First-principles data

Au2In22Ge9S44 (P-1) | r2SCANh | D_calc: 4.71 g/cm^3 | energy above the lowest-energy combination of other phases: 108 meV per atom
Cs11Be3Ge4F13 (R3), (10-11) surface | DFT (r2SCAN) (remark: may be polar) | surface energy γ: 0.23 J/m^2
CaBi2O4 (R-3m) | r2SCAN+U | heat of formation: -1.87 eV/atom
Pd11Ag24Bi (Cm) | DFT (r2SCAN) | K_0: 121 GPa
Fe2(SeO4)3 (R-3) | r2SCAN+U | magnetic moment per atom: 0.00 μB/atom
MnPdGe (Ima2) | DFT (r2SCAN) | K_0: 124 GPa
strontium manganite (SrMnO3) (R-3m) | r2SCAN+U | max. atomic moment: 2.51 Bohr magnetons | saturation magnetisation μ_0M_s: 0.00 T | energy of the lowest non-ferromagnetic order relative to the ferromagnetic state: -80 meV per magnetic atom [expt.: SrMnO3 (cubic perovskite, Pm-3m): ordered moment = 2.6 μB (for Mn)]
KBa7Sr7Gd(O2)16 (P1) | DFT (r2SCAN) | K_0: 74 GPa